Calculated properties

Q: What does MACE-MPA-0 (machine-learned potential) give for La2AgGa3 (#156) (at p = 1.5 GPa)?
A: The average volume per atom is 23.2 Å^3/atom.

Task: estimate the HSE result for Zr2TiAu (#123).
Answer: average volume per atom 20.0 Å^3/atom

Q: What does MS-PBEl give for V5Ag (#65)?
A: The average volume per atom is 13.9 Å^3/atom.

Q: What does MACE-MPA-0 (machine-learned potential) give for Hf3MoC4 (Cmmm)?
A: The average volume per atom is 11.9 Å^3/atom.

Task: estimate the GGA-PBEsol result for CsZn4BiAs2 (#123) (under uniaxial strain of +2% in the [001] direction).
Answer: average volume per atom 24.7 Å^3/atom

Q: What does HSE12 give for Al2BiSbO8 (Immm)?
A: The average volume per atom is 10.5 Å^3/atom.

Task: estimate the HSE result for MgScCu4 (F-43m) (+1% uniaxial strain along [111]).
Answer: average volume per atom 14.9 Å^3/atom

Task: estimate the HSE result for Rb4Li2BiSb (#38).
Answer: average volume per atom 40.6 Å^3/atom

Task: estimate the r²SCAN result for L21 MnFe2Ga (remark: not the ground state).
Answer: average volume per atom 12.4 Å^3/atom

Task: estimate the HSE result for Cd3Al3Bi3SeS2 (#8).
Answer: average volume per atom 29.2 Å^3/atom

Q: What does rVV10 give for Al2N (#166)?
A: The average volume per atom is 11.3 Å^3/atom.

Task: estimate the PET-OMAD-S (machine-learned potential) result for BaPdZn2 (#166).
Answer: average volume per atom 23.4 Å^3/atom